Q: What does r²SCAN+SOC give for Y4BSeS2 (Imma, no. 74) (Imma ordered phase, 62% dissimilar pairs)?
A: The DOS within ~0.4 eV of E_F is 0.309 states/eV per atom.

Q: What does PBEsol+SOC give for EuNiSnGe2 (I4mm, no. 107) (lattice parameters set to CaNiSnGe2 values)?
A: The magnetization M is 1.35 μB per atom.

Task: estimate the MACE-MPA-0 (machine-learned potential) result for cubic SrMn7O12.
Answer: average volume per atom 10.8 Å3/atom

Task: estimate the GGA-PBEsol result for strontium digallide (SrGa2) (P6/mmm, no. 191) (uniaxial [1-100] strain of +1.5%).
Answer: average volume per atom 25.2 Å3/atom

Task: estimate the PET-OMat-S (machine-learned potential) result for Hg5ZnS2Te4 (Cm, no. 8).
Answer: lowest zone-center optical phonon frequency (negative if imaginary) 16.08 cm^-1

Task: estimate the r²SCAN+D3(BJ) result for NbZr3Se6Te2 (P3m1) (on the lattice of NbMo3Se6Te2).
Answer: average nearest-neighbor distance 2.653 Å and average distance from the Zr site to its 6 nearest neighbors 2.717 Å

Q: What does r²SCAN give for Ba2GaBi2 (Cmc21)?
A: The DOS within ~0.2 eV of E_F is 0.340 states/eV per atom.

Task: estimate the PBEsol+DMFT result for MnFe8Pd3 (Pmmm, no. 47).
Answer: largest persistent d-electron local moment in the paramagnet 3.585 μ_B and maximum equal-time d-shell moment 3.737 μ_B